Simulation summary

Q: What does r2SCAN shifted to the HSE06 gap give for Li7N2Cl (R-3m, No. 166)?
A: The theoretical optical absorption onset relative to E_g is 0.23 eV, the absorption threshold for vertical transitions at α = 10 μm⁻¹ is 3.26 eV, the absorption coefficient at 589 nm from direct transitions is 0.00 per μm and the ideal solar conversion efficiency of a 0.5 micron thick PV cell without phonon-assisted absorption is 7.6 %.

Task: estimate the DFT (r2SCAN) result for Rb2YGaSi4O12 (C2/c).
Answer: electron DOS mass m_de 0.54 mₑ, effective density of states in the conduction band at room temperature 1e+19 cm⁻³, energy of the next conduction band above the lowest one 0.70 eV, effective mass (holes) 16 mₑ, hole DOS effective mass 10 mₑ and hole effective density of states (Nv) at room temperature 8.5e+20 cm⁻³

Task: estimate the DFT (r2SCAN) result for ScMoO4Cl (P4/nmm, No. 129).
Answer: m_e* 1.10 mₑ

Q: What does r2SCAN+U give for Ca3Fe6Sn2O16 (Pm, No. 6)?
A: The m_e* is 2.80 mₑ.

Task: estimate the DFT (r2SCAN) result for Fr2CrI4 (I4/mmm, No. 139).
Answer: avg. spin mag. moment per Cr (own + induced) 4 μ_B

Task: estimate the DFT (r2SCAN) result for BaAu2In5 (C2/m, No. 12).
Answer: stiffness matrix element C46 -4.4 GPa

Task: estimate the DFT (r2SCAN) result for Ba4AuZn3 (Pmm2, No. 25).
Answer: real part of the dielectric constant at a wavelength of 633 nm -8.3 and imaginary part of the relative permittivity at 633 nm 13

Task: estimate the DFT (r2SCAN) result for TiTaWRu (P4mm).
Answer: ε″ (interband, 0.5 eV) 45, ε″ (interband, 0.75 eV) 36, ε″ (interband, 1 eV) 31, ε″ (interband, 1.25 eV) 30, ε″ (interband, 1.5 eV) 32 and ε″ (interband, 2 eV) 28

Q: What does DFT (r2SCAN) give for CsMn(SCN)3 (P21/c, No. 14)?
A: The electron effective mass along [100] is 9.1 mₑ.

Q: What does DFT (r2SCAN) give for Sc2Bi (P4/nmm)?
A: The ΔE_f is -0.7 eV atom⁻¹.

Q: What does r2SCAN+rVV10 give for Ca2LaSe3 (Immm, No. 71)?
A: The magnitude of e²qQ/h at the La site is 6.35 MHz and the highest-frequency La NQR line is 1.34 MHz.

Q: What does DFT (r2SCAN) give for WGaAl4 (P6322)?
A: The color coordinate L* is 81, the a* value is -4, the yellowness (b*) is 1 and the C* (CIELAB color) is 4.

Q: What does r2SCAN+rVV10 give for C13H13CuKN2O3S (P-1, No. 2)?
A: The number of 3p electrons per potassium atom in filled states is 6.0, the K 3p-band center vs. VBM (occupied states) is -12.47 eV, the number of 3d electrons per copper atom in filled states is 9.3, the Cu 3d-band center vs. VBM (occupied states) is -2.45 eV, the number of 2p electrons per carbon atom in filled states is 2.7 and the C 2p-band center vs. VBM (occupied states) is -5.19 eV.

Task: estimate the DFT (r2SCAN) result for MnPd6Ga2 (C2/m, No. 12).
Answer: stiffness matrix element C46 -13.7 GPa

Q: What does DFT (r2SCAN) give for Nb3AsP6O24 (R3, No. 146)?
A: The mean Bader basin volume V_Bader of Nb is 8.9 Å³, the mean Bader basin volume V_Bader of As is 11.1 Å³, the mean Bader basin volume V_Bader of P is 2.8 Å³ and the mean Bader basin volume V_Bader of O is 16.4 Å³.

Task: estimate the DFT (r2SCAN) result for CsPbVO4 (P21/m, No. 11).
Answer: m*_h,a 1.2 mₑ and hole effective mass along b 3.3 mₑ

Task: estimate the DFT (r2SCAN) result for ZrCu6In6 (Immm, No. 71).
Answer: intraband plasma frequency 4.69 eV, root-mean-square Fermi velocity 7.88 ×10⁵ m/s, resistivity–mean free path product (ρλ) 18.6 ×10⁻¹⁶ Ω m², minimum unscreened plasma frequency 4.49 eV, maximum Drude plasma frequency 4.97 eV and ρ × λ (best axis) 16.5 ×10⁻¹⁶ Ω m²

Task: estimate the hybrid DFT (HSE06) result for LaCu3Ti4O12 (Im-3, No. 204).
Answer: theoretical spin-resolved band gap (one channel) 2.94 eV

Q: What does DFT (r2SCAN) give for Bi4Cu3V2O14 (P-1)?
A: The mean Bader basin volume V_Bader of Bi is 18.5 Å³, the mean Bader basin volume V_Bader of Cu is 10.3 Å³, the mean Bader basin volume V_Bader of V is 7.5 Å³ and the mean Bader basin volume V_Bader of O is 13.5 Å³.

Task: estimate the DFT (r2SCAN) result for La4PdIn3 (P4/mmm).
Answer: ⟨q_Bader⟩(La) 1.22 e, ⟨q_Bader⟩(Pd) -1.47 e and ⟨q_Bader⟩(In) -1.14 e

Q: What does r2SCAN+U give for Sr8Cr3RuO16 (I422)?
A: The hole eff. mass (ab plane) is 1.6 mₑ.

Q: What does hybrid DFT (HSE06) give for Hg3OCl2 (P-1, No. 2)?
A: The theoretical direct gap E_g^dir is 3.07 eV, the bandgap calculated with spin–orbit coupling (SOC) is 3.00 eV and the theoretical direct gap E_g,dir with spin-orbit coupling included is 3.10 eV.

Q: What does hybrid DFT (HSE06) give for CaLu2O4 (Cmcm)?
A: The theoretical band gap E_g is 4.8 eV.

Q: What does r2SCAN shifted to the HSE06 gap give for Tm2NpN4 (Pbam)?
A: The static index of refraction (electronic only) is 2.70, the ε_∞ is 7.30, the 589 nm refractive index is 2.86, the double refraction at long wavelengths is 0.068, the double refraction for 589 nm light is 0.061 and the absorption threshold for vertical transitions at α = 1 μm⁻¹ is 2.86 eV.